A Sn(Al) center (site 2 of 3) in Ga4Al3As7 (R3m, No. 160) (1 in every 9 substituted) was studied in HSE06 (remark: doubtful: the moment doesn't fit the electron count, so bands are partly filled on this k-mesh), where its computed maximum gap around the Fermi energy equals 1.271 eV, its computed HOMO-LUMO energy gap ΔE_HL equals 0.000 eV, its total magnetization of the cell equals 0.500 μ_B and its maximum site-projected spin moment equals 0.068 μ_B.